Simulation summary

formula, symmetry, case, method, result, experiment
Zn₃Zr₄Hf, #123, -, r2SCAN meta-GGA, cell length a 3.281 Å; c 14.55 Å, -
Zn₃MnTe₄, #111, "copper substitutional on zinc (site 2 of 2), 1 in every 12 substituted", DFT (PBEsol), cell length a 6.049 Å; c 6.116 Å; avg. dopant–NN distance (4 neighbors) 2.554 Å; relative change in volume per atom -1.179 %, -
PdLaAs, #194, "germanium substitutional on arsenic, 1 in every 8 substituted", r2SCAN meta-GGA, cell length a 4.397 Å; c 8.066 Å; avg. dopant–NN distance (3 neighbors) 2.526 Å; relative change in volume per atom 0.341 %, -
Nb₈Ge, #69, -, r2SCAN meta-GGA, cell length a 4.639 Å; unit-cell parameter b 9.814 Å; c 13.99 Å, -
Ir₃VCa₂, #194, -, r2SCAN meta-GGA, cell length a 5.536 Å; c 7.918 Å, -
Cu₂Ti₄O, #227, "tantalum substitutional on copper, 1 in every 8 substituted", r2SCAN meta-GGA, cell length a 11.47 Å; avg. dopant–NN distance (12 neighbors) 2.741 Å; relative change in volume per atom 2.017 %, -
Al₆VTa, #123, "zirconium substitutional on tantalum, 1 in every 4 substituted", r2SCAN meta-GGA, cell length a 3.805 Å; c 8.425 Å; avg. dopant–NN distance (12 neighbors) 2.839 Å; relative change in volume per atom 1.347 %, -
NaHS, #160, -, HSE06 hybrid DFT, cell length a 4.466 Å; c 9.007 Å; volumetric mass density 1.795 g cm⁻³; average nearest-neighbor distance 1.761 Å; shortest nearest-neighbor distance 1.345 Å, NaHS (R-3m): density = 1.79 g/cm³ (298 K)
CaBa₇, #225, "lanthanum substitutional on calcium, 1 in every 4 substituted", r2SCAN meta-GGA, cell length a 12.61 Å; avg. dopant–NN distance (12 neighbors) 4.417 Å; relative change in volume per atom -1.262 %, -
WNb₂TaS₈, #44, -, r2SCAN+D3(BJ), cell length a 3.291 Å; unit-cell parameter b 24.49 Å; c 5.702 Å, -
TaLaN₂O, #26, "sulfur substitutional on nitrogen (4-fold site), 1 in every 16 substituted", r2SCAN meta-GGA, cell length a 8.349 Å; unit-cell parameter b 5.715 Å; c 5.708 Å; avg. dopant–NN distance (2 neighbors) 2.395 Å; relative change in volume per atom 2.185 %, -
AlRu₂Ta₃, #123, -, r2SCAN meta-GGA, cell length a 2.987 Å; c 10.92 Å, -
GaPd₂Mg, #225, -, r2SCAN meta-GGA, cell length a 6.199 Å; volumetric mass density 8.556 g cm⁻³; average nearest-neighbor distance 2.684 Å; shortest nearest-neighbor distance 2.684 Å, -
GaMg, #187, -, r2SCAN meta-GGA, cell length a 3.179 Å; c 4.425 Å, -
Sc₄Y₅Mg, #123, -, DFT (PBEsol), cell length a 3.444 Å; c 22.85 Å; volumetric mass density 3.975 g cm⁻³; average nearest-neighbor distance 3.336 Å; shortest nearest-neighbor distance 3.329 Å, -
Al₂Ni₃Co, #99, "silicon substitutional on aluminum (next to 4 Co and 4 Ni), 1 in every 8 substituted", DFT (PBEsol), cell length a 2.775 Å; c 8.619 Å; avg. dopant–NN distance (8 neighbors) 2.347 Å; relative change in volume per atom -1.074 %, -
Sr9Sn3O2, P-3m1, "Ge substituting for Sn (site 2 of 2), 1 in 6", r2SCAN meta-GGA, cell length a 7.362 Å; c 9.021 Å; avg. dopant–NN distance (12 neighbors) 3.665 Å; relative change in volume per atom -1.036 %, -
TiO2-II, Pbcn, "Ir substituting for Ti, 1 in 8", DFT (PBEsol), cell length a 4.527 Å; unit-cell parameter b 5.503 Å; c 4.924 Å; avg. dopant–NN distance (6 neighbors) 1.981 Å; relative change in volume per atom 0.805 %, -
In2Al3P3As2, Imm2, "Zn substituting for Al (site 2 of 3), 1 in 15", r2SCAN meta-GGA, cell length a 4.016 Å; unit-cell parameter b 4.054 Å; c 28.74 Å; avg. dopant–NN distance (4 neighbors) 2.408 Å; relative change in volume per atom -0.073 %, -
Cu₅Pd₅Y₂, #47, -, r2SCAN meta-GGA, cell length a 4.319 Å; unit-cell parameter b 4.997 Å; c 8.921 Å, -
AlTi₂, #139, -, r2SCAN meta-GGA, cell length a 3.175 Å; c 9.865 Å, -
In₃N₂P, #44, -, r2SCAN meta-GGA, cell length a 3.737 Å; unit-cell parameter b 11.27 Å; c 5.262 Å; volumetric mass density 6.046 g cm⁻³; average nearest-neighbor distance 2.228 Å; shortest nearest-neighbor distance 2.172 Å, -
CrPt12Sn3, P4/mmm, "Co substituting for Pt (site 2 of 5), 1 in 24", DFT (PBEsol), cell length a 3.953 Å; c 15.91 Å; avg. dopant–NN distance (12 neighbors) 2.785 Å; relative change in volume per atom -0.841 %, -
Sn₂Ir, #225, "arsenic substitutional on tin, 1 in every 16 substituted", r2SCAN meta-GGA, cell length a 6.348 Å; avg. dopant–NN distance (4 neighbors) 2.705 Å; relative change in volume per atom -0.642 %, -
Al₉InSb₁₀, #1, -, r2SCAN meta-GGA, cell length a 4.402 Å; unit-cell parameter b 7.608 Å; c 18.09 Å, -
NbTaLi₂O₆, #99, "titanium substitutional on niobium, 1 in every 4 substituted", r2SCAN meta-GGA, cell length a 5.528 Å; c 4.029 Å; avg. dopant–NN distance (5 neighbors) 1.924 Å; relative change in volume per atom -0.986 %, -
niggliite (SnPt), -, "zirconium substitutional on tin, 1 in every 16 substituted", r2SCAN meta-GGA, cell length a 4.144 Å; c 5.471 Å; avg. dopant–NN distance (6 neighbors) 2.761 Å; relative change in volume per atom 0.240 %, -
thortveitite-type In2Ge2O7, C2/m, "Ca substituting for In, 1 in 6", r2SCAN meta-GGA, cell length a 6.659 Å; unit-cell parameter b 8.965 Å; c 4.948 Å; avg. dopant–NN distance (6 neighbors) 2.379 Å; relative change in volume per atom 1.137 %, -
SnGaBaH, #156, "bismuth substitutional on tin, 1 in every 9 substituted", r2SCAN meta-GGA, cell length a 4.597 Å; c 5.347 Å; avg. dopant–NN distance (3 neighbors) 2.837 Å; relative change in volume per atom 0.907 %, -
Ti2WB2, P4/mbm, -, r2SCAN meta-GGA, cell length a 6.017 Å; c 3.175 Å; volumetric mass density 8.704 g cm⁻³; average nearest-neighbor distance 2.178 Å; shortest nearest-neighbor distance 1.824 Å, -
MoRb₃Se₄, #217, -, r2SCAN meta-GGA, cell length a 8.291 Å; volumetric mass density 3.894 g cm⁻³; average nearest-neighbor distance 2.755 Å; average nearest-neighbor distance around Rb (CN = 4) 3.385 Å, -
Al₃Cu₂Ni₂, #160, -, r2SCAN meta-GGA, cell length a 2.693 Å; c 42.30 Å, -